First-principles data

[PBE] orthorhombic Ga4 S2 Se1 Te1 in Fmm2, No. 42 (remark: doubtful: it includes the strain energy of another functional's geometry): ΔHf = -0.39 eV atom⁻¹
[WC] Mg6S5Se in P3m1 (remark: doubtful: it includes the strain energy of another functional's geometry): ΔHf = -1.40 eV atom⁻¹
[MS2] A15 V3Pb in Pm-3n, No. 223 (remark: doubtful: it includes the strain energy of another functional's geometry): ΔHf = 0.15 eV atom⁻¹
[PBEsol] orthorhombic Ge3 Pb4 Sn1 in Pmm2, No. 25 (remark: doubtful: it includes the strain energy of another functional's geometry): ΔHf = 0.23 eV atom⁻¹
[PBEsol] trigonal C2 Mo1 Zr1 in P3m1, No. 156: ΔHf = -0.02 eV atom⁻¹
[PBEsol] antiperovskite Fe3GaC, ferromagnetic configuration: ΔHf = -0.14 eV atom⁻¹
[PBE] Pb4C3Ge in P-43m: ΔHf = 1.25 eV atom⁻¹
[MACE-MPA-0 (machine-learned potential)] TiPd2NiSi4 in Pm: ΔHf = -0.47 eV atom⁻¹
[MACE-MPA-0 (machine-learned potential)] tetragonal Hf1 O8 Sn2 Zr1 in P-4m2, No. 115: ΔHf = -2.65 eV atom⁻¹
[PBE] tetragonal Ge1 Mg1 O2 in P4/nmm, No. 129 (remark: doubtful: it includes the strain energy of another functional's geometry): ΔHf = -1.66 eV atom⁻¹
[r²SCAN] tetragonal Al2 La1 O6 Y1 in P4/mmm, No. 123 (remark: doubtful: it includes the strain energy of another functional's geometry): ΔHf = -3.63 eV atom⁻¹
[rev-vdW-DF2] CsCl-type ScCd: ΔHf = -0.31 eV atom⁻¹